Computed values

single Au atom on free-standing ML 1H-WSe₂ with an in-plane Se divacancy, both vacancies in the top face at adjacent sites, where it lands from above, in a periodic sheet of 79 atoms
functional: r²SCAN+rVV10
highest occupied level relative to vacuum on the atom side: -4.54 eV
lowest unoccupied molecular orbital (LUMO) energy with respect to the vacuum on the atom's side of the sheet: -4.19 eV

amorphous 2:1:1 indium-gallium-zinc oxide, Zn atom (bonded to 4 O at 1.92 to 2.12 Å), defect-free, quenched sample 5
functional: HSE06 on r²SCAN geometries
remark: such values missed their lab check; a learned potential made the glass
⁶⁷Zn C_Q: -18.2 MHz

clean (001) surface of C54-type TiSi₂, H2 adsorbed, 1.57 nm² cell
functional: r²SCAN+rVV10
remark: the slab has a lower form
shortest H–Ti distance between the molecule and the surface (H in the molecule, Ti in the surface): 2.03 angstrom
maximum H-H bond elongation in the molecule upon adsorption: 6 %
Bader charge of the adsorbate: -0.09 e

P63mc 4H-SiC with 6.25% Sn occupancy of the C sublattice (3.0×10²¹ cm⁻³), periodic array of neutral dopants, site beside 4 Si (hexagonal), at the undoped r2SCAN lattice, site symmetry 3m, no spin-orbit coupling
functional: HSE06 on r²SCAN geometries
remark: not checked against measurements; another form is close in energy, and other methods may prefer it; the doped cell is a semimetal
computed mean energy of the second-lowest Sn p level in the gap (above the valence band edge): 2.98 eV
computed bottom of the second-lowest Sn p level in the gap (above the valence band edge): 2.96 eV
computed top of the second-lowest Sn p level in the gap (above the valence band edge): 3.01 eV
filling of the second-lowest Sn p level in the gap: 0.0 %
share on Sn of the second-lowest Sn p level in the gap: 41 %

gas-phase fragmentation of N₂F₂ into two identical NF units, parent molecule: difluorodiazene
functional: B2GP-PLYP-D3(BJ)//ωB97X-D3(BJ)
remark: not checked against measurements
BDE(0 K): 3.73 eV

isolated Mo adatom on a pseudomorphic Zn monolayer on Cu(111)
functional: GGA-PBEsol
remark: not checked against measurements; functionals disagree on its spin; the added element's arrangement is assumed
lowest-barrier direction's hop activation energy: 0.438 eV

near-interface Si dangling bond with two C and one N back-bonds at nitrided SiO₂ on 4H-SiC(11-20), 0.6 Å into the 4H-SiC from interface 1, total charge 0, reaction: Si-H + NH3 → Si-NH2 + H2
functional: r²SCAN
remark: one path at one site in one model; only H's modes are counted, with one too many at the saddle; not checked against measurements
vibrational zero-point term in the forward activation barrier for ¹H: -0.117 eV
zero-point correction to the forward migration or reaction barrier for ²H: -0.083 eV
ΔE_ZPE,rev (H): 0.058 eV
zero-point contribution to the barrier of the back reaction with deuterium: 0.041 eV
reaction-energy shift from zero-point motion for ¹H: -0.175 eV
zero-point energy correction to the reaction energy, with deuterium: -0.124 eV

bare Ir(111), Cl atom (bonded to 3 Ir of the surface) of reacted BCl3 (split into BCl2 (on Ir) and Cl (on Ir)), coverage 0.98 per nm²
functional: RPBE ΔSCF on r²SCAN+rVV10 geometries
remark: not checked against measurements; other products may be lower
Cl 2p3/2 binding energy shift relative to Cl bonded to B in gas-phase BCl₃ (work function of the adsorbate-free surface added): -2.60 eV